With rev-vdW-DF2, we obtain for a layer of atomic H on the Si-terminated C49-TiSi2(021) surface (axes a < c < b, 9.8 H atoms/nm²) (remark: this method missed its lab check on pure metals; the real surface would probably be partly covered by its own adatoms) a mean adsorption energy per H atom relative to gaseous ½ H2, negative if exothermic of -0.22 eV.